Calculated properties

Q: What does HSE06@PBE give for ordered Mg0.5Zn0.5O (space group I4_1/amd)?
A: The calculated bandgap energy is 3.5 eV.
In experiments on Mg0.5Zn0.5O (alloy), the band gap is 4.5 eV (film, metastable solid solution).

Task: estimate the DFT (LDA) result for a sheet of WMoTe4 (space group Pmma) (2 layers).
Answer: calculated bandgap energy 0.9 eV

Q: What does PBE+D3(BJ) give for a sheet of Ge5SiAsP5 (space group Cm) (1 layer)?
A: The calculated bandgap energy is 1.6 eV.

Q: What does DFT-PBE give for a (0001) film of Si3N4 (about 7 Å thick, with P for the outermost N)?
A: The calculated bandgap energy is 1.5 eV.

Q: What does HSE06@PBE give for InAlO3 (space group R3c)?
A: The calculated bandgap energy is 4.0 eV.

Task: estimate the DFT-PBEsol result for the (100) face of Ti2CN (space group Pmmn) (6.0 Å thick film).
Answer: calculated bandgap energy 0.0 eV

Q: What does revPBE give for Sb4S3Te3 (space group C2/m)?
A: The calculated bandgap energy is 0.0 eV.

Q: What does DFT-HSE06 give for the (100) face of gamma-phosphorus(V) nitride (space group Imm2) (5.2 Å thick film)?
A: The calculated bandgap energy is 0.4 eV.
In experiments on P3N5 (amorphous), the optical gap is 5.1 eV (film, approximate value).

Task: estimate the PBE0@PBE result for the (100) surface of β-Ga2O3 (space group C2/m) (18.2 Å film).
Answer: calculated bandgap energy 4.4 eV
Experimentally, bulk Ga2O3 (β, C2/m) has an optical gap of 4.7 eV (single crystal, (100) face, UV transmission).

Task: estimate the DFT-r2SCAN result for Cd12S9TeSe2 (space group P31m).
Answer: calculated bandgap energy 0.9 eV

Q: What does GW (G₀W₀@PBE) give for SnGeSi2O8 (space group P1)?
A: The calculated bandgap energy is 5.8 eV.

Q: What does DFT-PBE give for the (110) face of lead monotelluride (PbTe) (space group Fm-3m) (18.1 Å thick film)?
A: The calculated bandgap energy is 0.6 eV.
In experiments on bulk PbTe (Fm-3m), the band gap is 0.3 eV (approximate).